Calculated properties

DFT (PBE) run on O6 Pb2 Ta1 Y1 in No. 25 finished: mean atomic volume = 16.5 Å^3/atom